First-principles data

With DFT-r2SCAN, we obtain for wurtzite-derived BeSiN$_{2}$ an incompressibility of 236 GPa.